We ran MACE-MPA-0 (machine-learned potential) on CuPt6Fe (I4/mmm, no. 139) and found that its ΔHf is -0.16 eV per atom.